Calculated properties

We ran rVV10 on Mo3WSe6S2 (space group Cm, no. 8) and found that its mixing energy relative to Mo3WS8 and Mo3WSe8 in the Imm2 structure is 1.363 meV/atom.